crystal  space group  method  result
orthorhombic sodium yttrium fluoride Na<sub>3</sub>YF<sub>6</sub>  Pna2<sub>1</sub>, #33  DFT-HSE06  calculated bandgap 8.47 eV
wolframite-type GaNbO<sub>4</sub>  -  the Bethe-Salpeter equation (on r2SCAN's bands)  S<sub>1</sub> exciton binding energy (BSE) 0.612 eV; first bright exciton energy above S<sub>1</sub> 83 meV; total oscillator strength per unit volume of the lowest-energy bright exciton 1.47 per nm³; first bright exciton's oscillator strength in its most strongly absorbed polarisation 4.4 per nm³; ΔE<sub>ST</sub> 160.1 meV
K3Co(OH)6  R-3c  r2SCAN+rVV10  net magnetic moment μ 0.00 μ_B/atom
orthorhombic strontium niobium oxide Sr<sub>2</sub>NbO<sub>4</sub>  Cmce, #64  r2SCAN+rVV10  formation energy -3.10 eV per atom